HSE06@PBE run on Sb4Se3Te3, 2D slab finished: calculated minimum direct band gap = 1.245 eV
DFT (PBEsol) run on orthorhombic InAlAsSb (Pmm2, #25), ε = +3.6% along [001], all other strain components zero finished: average nearest-neighbour interatomic distance = 2.615 angstrom, shortest In–X distance (X in the first shell) = 2.684 angstrom, d_max from In to its first coordination shell = 2.809 angstrom
WC run on ZrS2, sheet, on the lattice of SnS2 finished: electron affinity χ = 5.32 eV
MACE-MPA-0 (machine-learned potential) run on rhombohedral MnFeCo3Ni3 (R-3m, #166), -1.5% biaxial strain parallel to (0001) finished: strain energy = 6.625 meV atom⁻¹, average in-plane normal stress (+ tensile, − compressive) = -6.518 GPa
r2SCAN meta-GGA run on tetragonal Cu5FBr4 (I4/mmm, #139) (remark: doubtful) finished: cell parameter along the c axis = 4.959 angstrom, shortest Br–X distance (X in the first shell) = 2.493 angstrom, d_max from Br to its first coordination shell = 2.782 angstrom
DFT (PBEsol) run on B2 FeRh finished: magnetic moment = 2.09 Bohr magnetons per atom; vs lab value: saturation moment per atom = 1.85 μB (CsCl-type, polycrystal, 52.0 at.% Rh; high-temperature ferromagnetic phase, extrapolated to 0 K, magnetization)
rev-vdW-DF2 run on SnGe4STe4 (R3m) (remark: doubtful) finished: hole eff. mass (directional harmonic avg.) = 0.185 mₑ
optB88-vdW run on monoclinic Co2Cu2AlGaAs2 (Pm, #6), +2.4% biaxial strain parallel to (100) finished: calculated E_g = 0.00 eV
SevenNet-l3i5 (machine-learned potential) run on orthorhombic Ba3Ru2SnO9 (Cmmm, #65) finished: Voigt–Reuss–Hill shear modulus = 74.34 GPa, VRH Young's modulus = 192.1 GPa, Poisson's ratio (Hill) = 0.292, isotropic aggregate V_P = 6.021 km s⁻¹, v_t (polycrystal) = 3.262 km s⁻¹, Debye temperature Θ_D from the average sound velocity = 450.8 K
HSE06@PBE run on trigonal Ga7AlP8 (P3m1, #156) finished: calculated E_g = 2.14 eV
DFT (PBE) run on KCO2 (Pbam) finished: calculated minimum direct band gap = 2.778 eV
r2SCAN meta-GGA run on rhombohedral In2NSb (R3m, #160), uniaxial strain ε = -0.75% along [11-20] finished: mean transverse normal strain = 0.245 %